hexagonal Nb4AlSiC2(11-20) (space group P-6m2), 4.7 Å thick layer / HISS / N(E) within ~0.2 eV of E_F: 0.289 states/eV per atom